compound & symmetry & system & observed & method & result \\
\hline
BaIrRhP$_2$ & I$\bar{4}$m2, no. 119 & - & - & PBEsol & C$_{33}$ 126.0 GPa; C$_{44}$ 36.12 GPa; ν$_{VRH}$ 0.274; polycrystalline P-wave velocity 4.607 km/s; polycrystalline transverse sound velocity 2.572 km/s; Debye temperature Θ$_D$ from the average sound velocity 318.0 K \\
TaWB & P4/mbm, no. 127 & - & - & HISS & C$_{33}$ 558.3 GPa; C$_{44}$ 208.9 GPa; ν$_{VRH}$ 0.225; polycrystalline P-wave velocity 6.085 km/s; polycrystalline transverse sound velocity 3.626 km/s; Debye temperature Θ$_D$ from the average sound velocity 511.1 K \\
LaIr2Zn2 & I4/mmm & - & - & r²SCAN & C$_{33}$ 182.8 GPa; C$_{44}$ 21.25 GPa; ν$_{VRH}$ 0.390; polycrystalline P-wave velocity 3.733 km/s; polycrystalline transverse sound velocity 1.586 km/s; Debye temperature Θ$_D$ from the average sound velocity 201.7 K \\
hexagonal diamond silicon & - & - & Si (Fd-3m): Poisson's ratio 0.27 (298 K), longitudinal speed of sound 9.04 km/s, transverse speed of sound 5.35 km/s (298 K, isotropic average from elastic moduli); Si (diamond, Fd-3m): Knoop hardness 1150 kgf/mm² (300 K) & PBEsol & C$_{33}$ 211.3 GPa; C$_{44}$ 47.23 GPa; ν$_{VRH}$ 0.235; empirically estimated Vickers hardness 9.123 GPa; polycrystalline P-wave velocity 8.659 km/s; polycrystalline transverse sound velocity 5.097 km/s \\
Ti$_2$Al$_3$Ir$_3$ & R$\bar{3}$m, no. 166 & - & - & PBEsol & C$_{33}$ 370.4 GPa; C$_{44}$ 87.75 GPa; ν$_{VRH}$ 0.252; polycrystalline P-wave velocity 5.648 km/s; polycrystalline transverse sound velocity 3.250 km/s; Debye temperature Θ$_D$ from the average sound velocity 439.6 K \\
Pt5InGe & P4/mmm & - & - & HSE06 & C$_{33}$ 289.4 GPa; C$_{44}$ 80.80 GPa; ν$_{VRH}$ 0.343; polycrystalline P-wave velocity 4.284 km/s; polycrystalline transverse sound velocity 2.096 km/s; Debye temperature Θ$_D$ from the average sound velocity 276.7 K \\
CdGa2O4 & P-42m & - & - & r²SCAN & C$_{33}$ 161.6 GPa; C$_{44}$ 29.63 GPa; ν$_{VRH}$ 0.362 \\
ScAgSi2 & P4/nmm & - & - & PBEsol & C$_{33}$ 150.5 GPa; C$_{44}$ 55.13 GPa; ν$_{VRH}$ 0.272; polycrystalline P-wave velocity 5.739 km/s; polycrystalline transverse sound velocity 3.211 km/s; Debye temperature Θ$_D$ from the average sound velocity 419.1 K \\
Ir$_3$Pt$_4$Cu & P4/mmm, no. 123 & - & - & PBEsol & C$_{33}$ 382.8 GPa; C$_{44}$ 148.4 GPa; ν$_{VRH}$ 0.323; polycrystalline P-wave velocity 4.705 km/s; polycrystalline transverse sound velocity 2.408 km/s; Debye temperature Θ$_D$ from the average sound velocity 331.3 K \\
CsClF & I4/mmm, no. 139 & - & - & PBEsol+D3 & C$_{33}$ 56.71 GPa; C$_{44}$ 4.59 GPa; ν$_{VRH}$ 0.331; polycrystalline P-wave velocity 2.913 km/s; polycrystalline transverse sound velocity 1.464 km/s; Debye temperature Θ$_D$ from the average sound velocity 161.8 K \\
Ac2SeH4 & R-3m & on the lattice of Ac2SH4 & - & HSE06 & C$_{33}$ 138.8 GPa; C$_{44}$ 31.46 GPa; ν$_{VRH}$ 0.265; polycrystalline P-wave velocity 4.160 km/s; polycrystalline transverse sound velocity 2.354 km/s; Debye temperature Θ$_D$ from the average sound velocity 306.6 K \\
SrBi2O4 & R-3m & - & - & LDA & C$_{33}$ 85.49 GPa; C$_{44}$ 10.59 GPa; ν$_{VRH}$ 0.411 \\
BeZnO$_2$ & I$\bar{4}$2d, no. 122 & - & - & BEEF-vdW & C$_{33}$ 195.1 GPa; C$_{44}$ 118.5 GPa; ν$_{VRH}$ 0.280; polycrystalline P-wave velocity 7.624 km/s; polycrystalline transverse sound velocity 4.218 km/s; Debye temperature Θ$_D$ from the average sound velocity 662.5 K \\
wurtzite cadmium telluride & P6$_3$mc, no. 186 & - & CdTe (F-43m): Debye temperature 160 K (calorimetric, limit T to 0 K); CdTe (zincblende, F-43m): Poisson's ratio 0.41, longitudinal speed of sound 3.35 km/s, transverse speed of sound 1.7 km/s (300 K) & r2SCAN+rVV10 & C$_{33}$ 71.83 GPa; C$_{44}$ 10.97 GPa; ν$_{VRH}$ 0.358; polycrystalline P-wave velocity 3.229 km/s; polycrystalline transverse sound velocity 1.517 km/s; Debye temperature Θ$_D$ from the average sound velocity 155.7 K \\
RbPtO$_6$I & P312, no. 149 & fixed KPtO$_6$I cell & - & PBEsol & C$_{33}$ 69.63 GPa; C$_{44}$ 24.18 GPa; ν$_{VRH}$ 0.318; polycrystalline P-wave velocity 4.423 km/s; polycrystalline transverse sound velocity 2.286 km/s; Debye temperature Θ$_D$ from the average sound velocity 305.1 K \\
Al$_2$SSe$_2$ & P$\bar{3}$m1, no. 164 & - & - & r2SCAN+rVV10 & C$_{33}$ 40.42 GPa; C$_{44}$ 7.53 GPa; ν$_{VRH}$ 0.302 \\